Calculated properties

crystal	space group	case	method	remark	result
hafnium palladium germanide (HfPdGe)	P21/m, No. 11	DFT-r2SCAN optimised structure, b_0 < a_0 < c_0	r2SCAN	-	ρ×λ figure of merit (constant mean free path, from the isotropic average of the conductivity tensor) 51.9 ×10⁻¹⁶ Ω m²
cyclo[CH2CH2CH2CH2CH2CH2CH2CH] adsorbed on Rh(111)	-	-	rev-vdW-DF2	this method missed its lab check	formation energy (reference species: CH4(g), H2(g)) 5.22 eV
unsupported (001) nanosheet comprising 6 cationic layers of orthorhombic Pca21-HfO2	-	3 adsorbed H2O per face in a 26 Å² cell, negative face given 1 H⁺ taken from the positive face, polar direction c	r²SCAN+rVV10	not checked against measurements	average M–O_2c bond length on the positive polar face 2.01 Å; mean net Bader charge of O coordinated to 2 metal atoms at the positive polar face -1.29 e; avg. OH–cation bond length (CN 2, positive polar face) 2.17 Å; mean q_Bader of OH bound to 2 cations (P+ surface) -0.68 e; mean Bader charge of H2O bound to no cations (at the polarization's positive face) -0.01 e
isolated neutral Se–Tl diatomic system	-	lowest-energy state found, separate α and β spatial orbitals	scalar-relativistic r²SCAN	-	⟨S²⟩ at 0.35 Å 0.75; ⟨S²⟩ at 0.4 Å 1.75; ⟨S²⟩ at 0.45 Å 3.77; ⟨S²⟩ at 0.5 Å 0.82; ⟨S²⟩ at 0.6 Å 0.76; ⟨S²⟩ at 0.7 Å 0.76
gas-phase dissociative ionization e⁻ + MoCl2(OEt) → MoCl2⁺ + OEt + 2 e⁻	-	-	CCSD(T)//ωB97X-D3(BJ)	not checked against measurements; a structure keeps a stray imaginary mode	thermochemical threshold E_th(0 K) 12.60 eV
planar-constrained hexagonal h-Zn0.67Mg0.33O doped with Y on 8.33% of cation sites and charge-balanced by 4.17% cation vacancies	-	stress-free, Zn26Mg16Y4O48 SQS supercell, one configuration	r²SCAN+rVV10	-	ECN(O) 4.5; mean bond length around O 2.047 Å
oxygen vacancy in amorphous In–Ga–Zn–O (In:Ga:Zn = 1:3:6)	-	S7 (154-atom structural model)	HSE06 (relaxed in HSE06) + transition-state theory with r²SCAN prefactors	a learned potential made the glass; not checked against measurements	effective activation energy of defect diffusion, charge state +2, 100 to 400 °C 1.88 eV; log10 of the diffusion prefactor in cm²/s (charge +2, 100 to 400 °C) -1.9
gas-phase reaction WHF5 → WF4 + HF	-	-	transition-state theory on ωB97M(2)//PBE0-D3(BJ)	not checked against measurements	log10(k∞/s⁻¹) at 200 °C -1.9; log10(k∞/s⁻¹) at 300 °C 0.9; log10(k∞/s⁻¹) at 400 °C 2.8
gas-phase dissociative electron attachment e⁻ + FeCpH → FeH⁻ + Cp	-	-	B2GP-PLYP-D3(BJ)//ωB97X-D3(BJ)	not checked against measurements	thermochemical threshold E_th(0 K) 3.13 eV
Si3Ge:N (P-4m2, 4.17% of Si sites, [N] = 1.5×10²¹ cm⁻³)	-	ordered alloy, periodic array of neutral dopants, site beside 4 Si, at the undoped r2SCAN lattice, site symmetry m, no spin-orbit coupling	r2SCAN	not checked against measurements; another form is close in energy, and other methods may prefer it; one dopant per cell can't show mixed charge states	number of free carriers each dopant contributes to the host bands 0.00
diffusion of the Mo self-interstitial along the coincidence interface of tetragonal MoSi2(110) with N-terminated WC-type TaN(0001)	-	4:9 coincidence cell, rotation angle 0.1°, TaN strained by 2.8% and 2.5%	RPBE	the same calculation in r2SCAN missed its lab check; an idealized interface; not relaxed in its magnetic state	activation energy for migration along [-111] 2.33 eV; in-plane migration barrier perpendicular to [-111] 2.33 eV; lowest-direction migration energy relative to bulk 1.07 eV; migration barrier in the easiest direction minus the bulk's, plus the segregation energy -6.81 eV
Zr4Al3 intermetallic	P6/mmm, No. 191	off-stoichiometric, +0.2 at.% Al	r²SCAN + transition-state theory with r²SCAN vibrations	this method missed its lab check on diffusion in compounds; leaves out a mechanism that could be faster; a lower path may exist	Arrhenius activation energy of the c-axis mass-transport diffusion coefficient of Al (not the tracer coefficient) at 300 °C 4.52 eV; log10 of the mass-transport (non-tracer) diffusion coefficient of Al along the c axis in cm²/s at 100 °C -61.3; log10 of the mass-transport (non-tracer) diffusion coefficient of Al along the c axis in cm²/s at 300 °C -40.0; log10 of the mass-transport (non-tracer) diffusion coefficient of Al along the c axis in cm²/s at 400 °C -34.1; frequency factor D_0 for net transport of aluminum along c, as distinct from tracer diffusion 0.6 cm²/s; c-axis diffusion activation volume of Al for net transport, not tracer diffusion 0.40 atomic volumes
amorphous oxide with a metal composition of In:Ga:Zn = 5:1:6	-	O atom (bonded to 4 In; 2.71 Å from the defect) at interstitial H (charge -1; as H on metal; nearest metals Zn at 1.7 Å, Zn at 1.8 Å, In at 2.6 Å, In at 2.9 Å and Ga at 3.0 Å)	HSE06 on r²SCAN geometries	such values missed their lab check; a learned potential made the glass; usually not the lowest form at this charge	C_Q(¹⁷O) 3.80 MHz
Ruddlesden–Popper (RP) compound Sr5Ti4O13	-	(001) film at -1% biaxial strain, space group Ccce	r²SCAN+rVV10	not checked against measurements	oxygen character of the valence-band-edge states 0.97; normalised weight w_Ti at the conduction band edge 0.95
Si	-	Ta at a substitutional site, defect charge 0, total spin 1/2, point symmetry close to D2d	DD-PBE0 on HSE06 geometries	-	net unpaired spin on all silicon atoms combined 0.36 electrons; net unpaired spin on all tantalum atoms combined 0.65 electrons
carbon-doped oxide (SiCOH) with two CH3 for every three Si (amorphous Si27C18O45H54 model)	-	one CO2 molecule	PBE0-D3(BJ) on r²SCAN+rVV10 geometries	not checked against measurements; the glass is a bond-switching model; in some cells one of the path's saddles is unconfirmed, so the barrier may be too low, or a lower path may be missing, or what the saddle joins is unconfirmed, or the top is approximate, as no saddle converged	median activation energy of permeability for 5 model cells (peak of the lowest-barrier path across the glass, gas-phase reference) 0.05 eV; median of E_TS − E_min for diffusion over 5 cells (TS: highest point of the easiest path through the glass, min: lowest-energy site) 0.37 eV